{"compound": "InPbCsCl6", "space_group": "P312", "system": "-1.6% uniaxial deformation along [11-20]", "method": "r²SCAN", "mean atomic volume [Å³ per atom]": 37}
{"compound": "WHgN2", "space_group": "P63/mmc", "method": "PET-OMAD-S (machine-learned potential)", "mean atomic volume [Å³ per atom]": 13}